Simulation summary

surface reaction C2H4_ads → CH2CH_ads + H_ads on Mo(110) with 8.0 × 10¹⁴ cm⁻² of preadsorbed O, surface cell area 1.12 nm²
functional: harmonic transition-state theory on RPBE//rev-vdW-DF2
remark: the layer rearranges into a higher form than its reference, and a lower one may exist; any barrier to entering the layer is left out
log10 of the reaction probability per collision from the gas (300 °C, if the layer doesn't block it): -7.0

(CH3)2NNH2* → N(CH3)2* + NH2* on Ir(111) precovered with 11.6 F atoms/nm², surface cell area 1.03 nm²
functional: harmonic transition-state theory on optB88-vdW//rev-vdW-DF2
remark: the same calculation in rev-vdW-DF2 missed its lab check on clean surfaces' barriers; any barrier to entering the layer is left out; may be too fast, as any rise to the separated fragments isn't counted
log10 of the reaction probability per collision from the gas (300 °C, if the layer doesn't block it): 0.0

the reaction Rh(acac)(cod)* → Rh(cyclo[CH2CH2CHCHCH2CHCHCH])(acac)* + H* on Rh(111) precovered with 5.1 H per nm², 1.57 nm² cell, acac: acetylacetonate, cod: 1,5-cyclooctadiene
functional: harmonic transition-state theory on r2SCAN+rVV10//rev-vdW-DF2
remark: the same calculation in rev-vdW-DF2 missed its lab check on clean surfaces' barriers; any barrier to entering the layer is left out; the slab's lower magnetic state isn't used; may be too fast, as any rise to the separated fragments isn't counted
log10 of the reaction probability per collision from the gas (300 °C, if the layer doesn't block it): 0.0

reaction Al(C2H5)3* → Al(C2H5)2* + C2H5* on Al-terminated θ-CuAl2(001) precovered with 2.2 dmap per nm², 1.83 nm² cell, dmap: 1-dimethylamino-2-propoxide
functional: harmonic transition-state theory on optB88-vdW//rev-vdW-DF2
remark: the same calculation in rev-vdW-DF2 missed its lab check on clean surfaces' barriers; the layer rearranges into a higher form than its reference, and a lower one may exist; may be too fast, as any rise to the separated fragments isn't counted
log10 of the reaction probability per collision from the gas (300 °C, if the layer doesn't block it): -4.9

SiCl2I2* decomposition to SiClI2* + Cl* on the Si termination of C49-TiSi2(021) in the a < c < b cell setting
functional: harmonic transition-state theory on RPBE//rev-vdW-DF2
remark: a lower path, on which other bonds change too, may exist
log10 of the reaction probability per collision from the gas (300 °C): -14.1

reaction Ru(EtCp)(dmpd)* → Ru(cyclo[C(CHCH3)CHCHCHCH])(dmpd)* + H* on Ru(0001) precovered with 1.3 dmpd per nm², 1.59 nm² cell, dmpd: 2,4-dimethylpentadienyl
functional: harmonic transition-state theory on optB88-vdW//rev-vdW-DF2
remark: the same calculation in rev-vdW-DF2 missed its lab check on clean surfaces' barriers; any barrier to entering the layer is left out; may be too fast, as any rise to the separated fragments isn't counted
log10 of the reaction probability per collision from the gas (300 °C, if the layer doesn't block it): 0.0

the reaction SiH2Cl2* → SiH2Cl* + Cl* on Si-terminated CoSi2(111) precovered with 6.3 CH2CHCH2 per nm², 1.12 nm² cell
functional: harmonic transition-state theory on optB88-vdW//rev-vdW-DF2
remark: the same calculation in rev-vdW-DF2 missed its lab check on clean surfaces' barriers; the layer rearranges into a higher form than its reference, and a lower one may exist; the search may have missed a lower arrangement of the layer; only an estimate, as no saddle converged
log10 of the reaction probability per collision from the gas (300 °C, if the layer doesn't block it): -62.0

Al(CH3)3* dissociation to Al(CH3)2* and CH3* on Al–Co-terminated CoAl(110) with an adlayer of 14.3 Al atoms nm⁻², surface cell area 0.91 nm²
functional: harmonic transition-state theory on rev-vdW-DF2
remark: this method missed its lab check on clean surfaces' barriers; no saddle, as the path falls straight to the products; may be too fast, as any rise to the separated fragments isn't counted; DFT didn't follow the whole path
log10 of the reaction probability per collision from the gas (300 °C): 0.0

the reaction SiCl4* → SiCl3* + Cl* on Si-terminated PtSi(011) (axes b < a < c) precovered with 15.8 Si per nm², 1.58 nm² cell
functional: harmonic transition-state theory on RPBE//rev-vdW-DF2
remark: the search may have missed a lower arrangement of the layer; may be too fast, as any rise to the separated fragments isn't counted
log10 of the reaction probability per collision from the gas (300 °C): -14.3

chlorine transfer to the surface (MoO2Cl2* → MoO2Cl* + Cl*) on tetragonal MoSi2(112) with Si termination and an initial Si adatom density of 16.9 nm⁻², surface cell area 1.24 nm²
functional: harmonic transition-state theory on RPBE//rev-vdW-DF2
remark: the layer has a lower arrangement that the search missed; the surface itself rearranges; counts from the reactant's rearranged layer; may be too fast, as any rise to the separated fragments isn't counted
log10 of the reaction probability per collision from the gas (300 °C): -0.1

the reaction SiH2Cl2* → SiH2Cl* + Cl* on Co/Si-terminated CoSi(100) precovered with 8.5 Cl per nm², 1.17 nm² cell
functional: harmonic transition-state theory on RPBE//rev-vdW-DF2
remark: the layer rearranges into a higher form than its reference, and a lower one may exist
log10 of the reaction probability per collision from the gas (300 °C, if the layer doesn't block it): -44.4

loss of one H atom from adsorbed Nb(CH3)3Cl2 to the surface, forming Nb(CH2)(CH3)2Cl2* and H*, on Si-terminated NbSi2(10-12)
functional: harmonic transition-state theory on RPBE//rev-vdW-DF2
remark: the barrier may be too low, as DFT didn't follow the whole path
log10 of the reaction probability per collision from the gas (300 °C): -16.3

reaction AlH2(Me-amd)* → AlH(Me-amd)* + H* on Al/Ir-terminated IrAl(110), Me-amd: N,N'-dimethylacetamidinate
functional: harmonic transition-state theory on r2SCAN+rVV10//rev-vdW-DF2
remark: the same calculation in rev-vdW-DF2 missed its lab check on barriers
log10 of the reaction probability per collision from the gas (300 °C): 0.0